Compound & Space group & Case & Method & Tensile surface stress averaged over directions [N/m] \\
\hline
MnNi2Al3 & P4/mmm & (103) surface, ending in MnNi2Al3 over MnNi2Al3 & r2SCAN & 2.2 \\
Cs2PtCl4 & P4/mmm & (110) surface, ending in half a plane of Cs over Cl & r²SCAN+rVV10 & 0.0 \\
TiYAs(0 0 1) slab & #129 & Y termination above As & r2SCAN & 0.4 \\
K2MnS2 & Ibam & (130) surface, ending in K over half a plane of S and KS & r²SCAN+rVV10 & 0.3 \\
VZrP(0 0 1) slab & #62 & Zr termination above P & r2SCAN & 2.4 \\
Cr$_{3}$GeC(1 3 0) slab & #63 & Ge termination above 3 Cr & r2SCAN & 2.7 \\
WSn$_{2}$O$_{5}$(1 0 0) slab & #14 & O termination above Sn & r²SCAN+rVV10 & 0.3 \\
Fe$_{6}$ScGe$_{4}$(01$\bar{1}$2) slab & #166 & Ge termination above 2 Fe & r2SCAN & 2.0 \\
SnRh$_{2}$(0 0 1) slab & #62 & Rh termination above Sn & r2SCAN & 4.0 \\
vanadium dioxide(M1) & - & (1 1 $\bar{1}$) surface plane, O termination above V$_{2}$O$_{2}$ & r2SCAN & 2.1 \\
chalcopyrite AgGaSe2 & I-42d & (110) surface, ending in Se over AgGa & r2SCAN & 0.7 \\
Ga$_{3}$Pd$_{2}$La(0001) slab & #191 & a half-occupied layer of Ga termination above LaPd$_{2}$ & r2SCAN & 1.0 \\
IrIn3 & P42/mnm & (001) surface, ending in In over IrIn & r2SCAN & 0.4 \\
wurtz-kesterite ZnAg$_{2}$SiS$_{4}$(0 1 0) slab & - & S termination above AgZnS & r2SCAN & 0.4 \\
HfZr2IrAu2Al3 & Amm2 & (010) surface, ending in Zr over Au & r2SCAN & 0.6 \\
MnNbP(2 1 0) slab & #62 & P termination above Nb & r2SCAN & 1.3 \\
Pd$_{2}$Si (palladium silicide) & #62 & (1 0 0) surface plane, Pd termination above Pd and 2 Si & r2SCAN & 0.9 \\
Al$_{2}$Mn(0 0 1) slab & #63 & Al2Mn termination above Al2Mn & r2SCAN & 2.0 \\
CuAl & Pnma & (100) surface, ending in Al over Cu & r2SCAN & -0.5 \\
Ga$_{2}$CoSc(0 2 1) slab & #63 & Sc termination above Ga & r2SCAN & 1.0 \\
FeW$_{2}$B$_{2}$(1 0 0) slab & #127 & a half-occupied layer of Fe termination above B & r2SCAN & 3.4 \\
Zr2VFe3 & R-3m & (01-12) surface, ending in half a plane of VFe over Zr & r2SCAN & 1.9 \\
Li3Ga(BO3)2 & P-1 & (011) surface, ending in Li over LiO2 & r2SCAN & 0.0 \\
BeSe & P42/mnm & (110) surface, ending in half a plane of Be2Se2 over Be & r2SCAN & 0.5 \\